Within DFT-r2SCAN, copper selenate (CuSeO<sub>4</sub>) in P2<sub>1</sub>/m is found to have a Cu-site V<sub>zz</sub> of -17.4 ×10²¹ V/m², a (V<sub>xx</sub> − V<sub>yy</sub>)/V<sub>zz</sub> at the Cu site of 0.32, a Cu quadrupolar coupling magnitude of 92.8 MHz, a highest Cu NQR frequency of 47.2 MHz, a Se-site V<sub>zz</sub> of -5.43 ×10²¹ V/m² and a (V<sub>xx</sub> − V<sub>yy</sub>)/V<sub>zz</sub> at the Se site of 0.50.
Cu<sub>2</sub>GaO<sub>4</sub>Sc in P-3m1 was studied in DFT-r2SCAN, where its Cu-site V<sub>zz</sub> equals -8.21 ×10²¹ V/m², its (V<sub>xx</sub> − V<sub>yy</sub>)/V<sub>zz</sub> at the Cu site equals 0.00, its Cu quadrupolar coupling magnitude equals 43.7 MHz, its highest Cu NQR frequency equals 21.8 MHz, its Sc-site V<sub>zz</sub> equals 2.29 ×10²¹ V/m² and its (V<sub>xx</sub> − V<sub>yy</sub>)/V<sub>zz</sub> at the Sc site equals 0.00.